DFT results

1. bixbyite In2O3 in Ia-3, F on O's site next to Zn on In's site, charge +1, spin 1/2, on the In site with 6 O at a mean 2.19 Å, about C1 symmetry, nucleus: In with 6 O at 2.17 to 2.22 Å, 2.22 Å from the atom with the most spin: r2SCAN on HSE06 geometries ¹¹⁵In nuclear quadrupole coupling constant 141 MHz, net spin within the atom's Voronoi cell -0.003 electrons